Simulation summary

[rev-vdW-DF2] Rh(C2H4)2(acac)* on Rh(111) with 10.2 pre-adsorbed H* per nm², 1.57 nm² cell, acac: acetylacetonate: shortest bond from adsorbate Rh to surface Rh = 3.07 Å, shortest bond from adsorbate C to surface Rh = 2.17 Å, shortest bond from adsorbate O to surface Rh = 2.09 Å, longest Rh-C bond length within the adsorbate = 2.15 Å, longest C-C bond length within the adsorbate = 1.52 Å, longest Rh-O bond length within the adsorbate = 2.10 Å